Simulation summary

intermetallic Zr4Ti4Cu3Ag (Cm, no. 8) by vdW-DF-C09 (remark: doubtful: it includes the strain energy of another functional's geometry) → enthalpy of mixing ΔH_mix from the I4mm end members ZrTiAg and ZrTiCu 14.87 meV per atom
Pb4 S4 Sn1 Te1 (R3m, no. 160) by r2SCAN → theoretical smallest direct gap 0.564 eV
intermetallic PtPd4Cu4(110) slab (I4/mmm, no. 139), thickness t = 11.4 Å by optPBE-vdW (remark: doubtful: it includes the strain energy of another functional's geometry) → γ_surf 1.56 J/m2
Sc2NiGa, (110) film, about 9 Å thick (on the ordered crystal's own axes), with Pd for the outermost Ni by PBEsol → workfunction 3.84 eV
intermetallic NiPtBi2 (P-3m1, no. 164) by vdW-DF-C09 (remark: without LO-TO splitting) → highest-frequency Γ mode without LO–TO splitting 197 cm^-1
MoAlN2 (molybdenum aluminum nitride) (P3m1, no. 156) by PBEsol → lowest zone-center optical phonon frequency (negative if imaginary) 164.9 cm^-1
congolite (Fe3B7O13Cl) by HSE06 → theoretical energy separation between the highest filled and lowest empty states 3.987 eV, largest local magnetic moment (spin contribution) 3.548 μB
VTaCSe2 (P3m1), sheet, 2 layers by HSE06+D3(BJ) → density of states within about 0.2 eV of the Fermi energy 0.174 states/eV per atom